Simulation summary

- monoclinic IrTeI (P2₁/m): HSE06 theoretical minimum vertical gap between the valence and conduction bands 1.53 eV
- cubic K₃YCl₆ (Fm3̄m): r²SCAN0 theoretical minimum vertical gap between the valence and conduction bands 7.03 eV, ρ_calc 2.05 g/cm3, energy relative to competing phases 86 meV atom⁻¹
- tetragonal Tl₂HgSiS₄ (I4̄2m): HSE06 theoretical minimum vertical gap between the valence and conduction bands 1.71 eV, theoretical band gap including spin-orbit coupling 1.48 eV
- tetragonal Ba₂Cu₃O₄Cl₂ (I4/mmm): HSE06 theoretical minimum vertical gap between the valence and conduction bands 2.69 eV
- tetragonal Tl₂InNbTe₄ (I4̄2m): HSE06 theoretical minimum vertical gap between the valence and conduction bands 1.36 eV
- monoclinic NiMn₂TeO₆ (P2₁/c): r²SCAN+U theoretical minimum vertical gap between the valence and conduction bands 2.10 eV
- cubic PSBr₃ (Pa3̄): r²SCAN+D4 theoretical minimum vertical gap between the valence and conduction bands 2.92 eV
- triclinic Ga₅P₆H₃ (P1): HSE06 theoretical minimum vertical gap between the valence and conduction bands 2.22 eV